rev-vdW-DF2 gives the dissociation of adsorbed PH into adsorbed H and P on Rh(211) a P-H separation at the saddle point for the dissociating bond of 1.53 Å, a rigid-slab imaginary frequency at the first-order saddle point, given as a positive number of 441 1/cm, a net Bader charge on the adsorbate in the activated complex of 0.05 e and a change in forward activation energy on including zero-point energy of -0.07 eV.